Simulation summary

At the HSE level, trigonal Rb2KNb3O9 [P3m1] (pressurized to 12 GPa) shows a volume of 12 Å3/atom.
According to GGA-PBEsol, trigonal CsRbPdSi2 [P3m1] has a C13 of 2.64 GPa, a C33 of 159.7 GPa, a C44 of 1.49 GPa and a Hill-averaged Poisson ratio of 0.318.
According to EAM (force field), TiTa2Mo4 [C2/m] (remark: without LO-TO splitting) has a top zone-centre optical mode of 273 cm^-1.
According to HSE, orthorhombic Cr2Pd2AgAu3 [Fmmm] has a volume of 16 Å3/atom.
According to HSE, tetragonal YScOS2 [P4/nmm] (at the lattice parameters of LaScOS2) has a computed band-gap energy of 1.2 eV.
According to rMS-RPBEl, rhombohedral NbWS3Se [R3m] has an electronic DOS in a window of about ±0.2 eV centered on the Fermi energy of 0.449 states/eV per atom.
According to CAM-B3LYP, PbCdSe2 [P3m1] (at 2 GPa) has a computed lowest direct band-gap energy E_dir of 4.071 eV.
At the r²SCAN level, tetragonal Cs2SH2Br4 [I4/mmm] shows a conduction-band effective mass of 0.61 m0.
At the LDA level, trigonal MoVSeTe3 [P3m1] shows an electronic DOS in a window of about ±0.4 eV centered on the Fermi energy of 0.401 states/eV per atom, a spin polarization P close to the Fermi level of -17.17 % and a highest spin magnetic moment among all atomic sites of 0.888 μ_B.
According to EAM (force field), CoPt [Amm2] has a bulk modulus K of 225 GPa.
At the TASK level, tetragonal MgCd4S4Te [I-4m2] shows a computed band-gap energy of 2.1 eV.
At the non-SCC DFTB+LJ (tight binding) level, crystalline borazine (BNH2) (pressurized to 2 GPa) shows a conduction-band effective mass of 6.92 m0.
At the HSE06@PBE level, orthorhombic NaAuO2 [Cmcm] (ε = +3% along [010], all other strain components zero) shows a computed lowest direct band-gap energy E_dir of 3.418 eV.
At the LDA level, tetragonal CdPbSeTe [P4/nmm] (remark: doubtful: it includes the strain energy of another functional's geometry) shows a formation energy from the elements of -0.3 eV/atom.
At the HSE level, monoclinic Ca4GeTe2S3 [C2] (-0.8% [100] uniaxial strain) shows an a-axis length of 13.14 Å, a unit-cell edge length b of 6.067 Å, a cell length c of 9.338 Å, a density ρ of 3.647 g/cm3, an average distance from each atom to its closest neighbor of 2.766 Å and a shortest bond length from S to its first coordination sphere of 2.395 Å.
According to HSE, hexagonal MgSc2SnO6 [P-6m2] has a density ρ of 4.556 g/cm3, an average distance from each atom to its closest neighbor of 1.996 Å, an a-axis length of 3.487 Å, a cell length c of 11.39 Å and a Sn-site bond length averaged over the 5 nearest neighbours of 1.988 Å.
According to GFN1-xTB (tight binding), orthorhombic Ti3HfC4 [Cmmm] (-2% equibiaxial strain in (001)) has an E_strained − E_unstrained of 12.08 meV/atom and a mean in-plane stress (negative in compression) of -9.671 GPa.
At the LDA level, AgW3 [Fm-3m] shows a formation energy from the elements of 0.7 eV/atom.
At the PBEsol+DMFT level, tetragonal CoCu3In4 [P4/mmm] shows a highest long-lived on-site d-electron moment in the paramagnetic (PM) phase of 0.518 μ_B, a largest instantaneous d-shell magnetic moment of 1.426 μ_B and a quasiparticle mass enhancement factor m*/mb of 1.609.
According to r²SCAN, CaMgNiGa2 [P4/mmm] (at 6 GPa) has a volume of 18 Å3/atom.
At the TM level, cubic Ba2FePbO6 [Fm-3m] (pressurized to 6 GPa) (remark: not the ground state) shows a volume of 13 Å3/atom.
At the MACE-MPA-0 (machine-learned potential) level, Tl2Mn3Se4 [Fmmm] (remark: not the ground state; doubtful: it relaxed to a cell whose proportions differ from the given one's by over 8%) shows a volume of 27 Å3/atom.
According to r²SCAN+rVV10, trigonal Pb2W2S3Se5 [P3m1] has a volume of 23 Å3/atom.
According to PET-MAD-S 1.6 (machine-learned potential), monoclinic Ag2HgSiS2Te2 [C2] (remark: without LO-TO splitting) has a top zone-centre optical mode of 490 cm^-1.
According to LDA, C28H12F4N4O2S2 [P-1] (at 1 GPa) (remark: doubtful: the gap is so narrow that the bands may be inverted) has a directional harmonic mean hole mass ⟨1/mh*⟩⁻¹ of 1.419 m0.
At the HSE level, trigonal CsInBiH [P3m1] (under biaxial strain of +2% in the (0001) plane, other dimensions fixed) shows an average distance from each atom to its closest neighbor of 2.415 Å, a shortest bond length from H to its first coordination sphere of 1.833 Å and a d_max from H to its first coordination shell of 1.833 Å.
According to optB88-vdW, orthorhombic CrIrTe [Cmcm] has a formation energy from the elements of -0.2 eV/atom.
According to r²SCAN, orthorhombic Ta3ReS6Se2 [Imm2] (+1.5% equibiaxial strain in (010)) has an electronic DOS in a window of about ±0.4 eV centered on the Fermi energy of 0.357 states/eV per atom.
According to TM, trigonal Mg3Be3Se5Te [P3m1] has a computed band-gap energy of 2.1 eV.
At the optPBE-vdW level, cubic MnFe2Si [Pm-3m] (remark: not the ground state; doubtful: it includes the strain energy of another functional's geometry) shows a relative energy vs. Fm-3m ordering of 97.02 meV/atom.
According to HSE, orthorhombic Sn2Hg2SeTe3 [Cmmm] has a computed band-gap energy of 0.0 eV.
At the r²SCAN+SOC level, orthorhombic Nb2VNi [Ama2] (-1.6% [010] uniaxial strain) shows an electronic DOS in a window of about ±0.2 eV centered on the Fermi energy of 1.272 states/eV per atom.